DFT results

| Compound | Space group | Functional | Remark | Result |
|---|---|---|---|---|
| KLiBeH4 | P21/m | r²SCAN | - | conduction-band effective mass at 4° from the normal to the (001) plane 0.91 m₀; conduction-band effective mass along b 1.3 m₀; effective mass of electrons at an angle of 4° to the crystallographic a axis 1.4 m₀ |
| LiTlO | Pmmn | r²SCAN+rVV10 | - | density of states effective mass of holes 3.7 m₀; effective density of states at the valence band edge at room temperature 1.8e+20 per cm³; energy separation between the two highest valence bands 0.00 eV |
| Ce2Ru2Sn | Cmmm | r²SCAN | - | ρ × λ (worst axis) 35.9 ×10⁻¹⁶ Ω m² |
| Gd(NO3)3 | P21/c | r²SCAN+rVV10 | - | incompressibility 27 GPa |
| K3Pm2AcSe6 | C2/m | r²SCAN+rVV10 shifted to the HSE06 gap | 4f levels left out | absorption threshold for vertical transitions at α = 1 μm⁻¹ 3.31 eV; calculated blueshift of the absorption onset from the bandgap 0.45 eV; absorption threshold for vertical transitions at α = 10 μm⁻¹ 3.48 eV; direct optical absorption coefficient α at λ = 589 nm 0.00 per μm; ideal PCE at 0.5 μm absorber thickness (direct transitions only) 1.9 % |
| GaSBr | Pmn21 | r²SCAN+rVV10 | - | enthalpy of formation -0.89 eV per atom |
| La2SbSe5 | Pbam | r²SCAN+rVV10 | - | magnitude of e²qQ/h at the Sb site 29.1 MHz; position of the highest-frequency peak in the antimony NQR spectrum 8.17 MHz |
| Ca6PtAu | Amm2 | r²SCAN | - | ħω_p (intraband, unscreened) 3.10 eV; minimum unscreened ħω_p over polarizations 2.86 eV; energy of the lowest-lying plasmon 9.41 eV; Q_LSP (−ε′/ε″) at 633 nm 1.1; solar-weighted absorptance of an optically thick sample 33 %; daylight transmittance of a 10 nm film 52 % |